First-principles data

HfMnPt₂ in P4/mmm was studied in PET-OMat-S (machine-learned potential), where its K0 equals 149 GPa.

Within DFT-r2SCAN, NbRu₂Li in Fm3̄m is found to have a K0 of 193 GPa.